First-principles data

compound & symmetry & case & functional & remark & result \\
\hline
XeF$_{2}$ adsorbed on GaN(0001) with OH on 3/4 of the top Ga atoms and H$_{2}$O on the remaining 1/4 & - & coverage 0.95 per nm², reacted: split into Xe (unbound) and 2 × F (on Ga), 2 Xe-F bonds opened & HSE06-D3//r2SCAN+rVV10 & not checked against measurements; the slab has an unscreened polarization field; the surface is metastable, as it has a lower form; other products may be lower & ΔE$_{ads}$, reactive, from the gas phase (exothermic < 0) 0.76 eV \\
diamond cubic Si & Fd-3m & Ga on Si's site next to interstitial Co, charge 0, spin 1, about C3v symmetry, nucleus: Si with 4 Si at 2.35 to 2.36 Å, 4.55 Å from the atom with the most spin, mean of 3 alike & r2SCAN on HSE06 geometries & - & ∫(ρ↑ − ρ↓) dV over the atom's Voronoi cell 0.008 electrons \\
α-cristobalite SiO2(101) with 4.9 single silanols per nm² & - & reaction O-WCl4* + H2O2 → O-WCl3(OOH)* + HCl (co-reactant's ligand exchange; following O-H* + WCl5 → O-WCl4* + HCl; the grafted W is bonded to one O and one OH of the surface), 1.63 nm² cell & transition-state theory on rev-vdW-DF2//r2SCAN+rVV10 & r2SCAN+rVV10 missed its lab check on barriers; a lower path may exist; the saddle may be that of another motion & log10 of the reaction rate per free site in s⁻¹ from the gas at 1 Torr and 300 °C 4.8; log10 of the reaction rate per free site in s⁻¹ from the gas at 1 Torr and 400 °C 4.5; base-10 logarithm of the rate constant (s⁻¹) at 100 °C, with the adsorbed state as the initial state 2.3; base-10 logarithm of the rate constant (s⁻¹) at 200 °C, with the adsorbed state as the initial state 4.8; base-10 logarithm of the rate constant (s⁻¹) at 300 °C, with the adsorbed state as the initial state 6.4; base-10 logarithm of the rate constant (s⁻¹) at 400 °C, with the adsorbed state as the initial state 7.5 \\
reaction Ir(CH2CHCHCH2)Cp(g) + 31/10 N2H4(g) → Ir(s) + 31/5 HCN(g) + 3 H2(g) + 14/5 CH4(g) & - & - & ωB97M(2) with measured sublimation enthalpies & the same calculation in ωB97M-V missed its lab check & 298 K reaction enthalpy 1.31 eV \\
Ge-doped GaP (F-43m, 6.25% of P sites substituted, 1.5×10²¹ cm⁻³) & - & periodic array of neutral dopants, at the undoped r2SCAN lattice, no spin-orbit coupling & LAK on r2SCAN geometries & the same calculation in HSE06 missed its lab check & calculated doped-minus-undoped band gap difference using the host-like band edges -0.257 eV \\
the first transition state in the aqueous cleavage of the Hf-O bond of Hf(OH)3-OAl(OH)2(H2O) (a cluster model of doped or mixed HfO2) by H3PO4 & - & 3 further explicit waters, etchant at 1 mol/L, a path on which the metal first binds the new group; at this point: Hf-O forms & ωB97M-V/SMD//B3LYP-D4 & - & Hf–O(leaving group) Wiberg bond index 0.46; central Hf atomic charge (IAO) 1.79 e; IAO charge on the leaving O -0.87 e; Wiberg bond order of the Hf–O bond being formed 0.08 \\
bilayer of H-WSeTe (Te-W-Se from the bottom) on H-WSeTe (Se-W-Te from the bottom) sliding from AbA BcB to AbA CaC stacking & - & sites lettered from the bottom, anions in capitals & r2SCAN+rVV10 & not checked against measurements & in-plane lattice constant held at the single-layer value 3.419 Å; magnitude of the electrostatic potential step across a lone H-WSeTe layer on this lattice 0.748 V; change in the electrostatic potential step (top vacuum minus bottom vacuum) 57.5 mV; switchable 2D polarization (half the absolute change in out-of-plane dipole moment per unit area) 0.254 pC/m; interlayer binding energy 21.01 meV/Å²; activation energy for interlayer sliding 14.12 meV per unit cell \\
the aqueous cleavage of the Si-O bond of SiF3-OSiH3 (a cluster model of SiO2) by F⁻ & - & 3 further explicit waters, etchant at 1 mol/L, associative path & PBE0-D3(BJ)/SMD//B3LYP-D4 & this method missed its lab check & Gibbs free energy barrier at 25 °C (largest rise from the reactants or any preceding minimum) 36.9 kJ/mol; log₁₀(k$_{TST}$/s⁻¹) per bond (25 °C, [etchant] = 1 M) 6.3 \\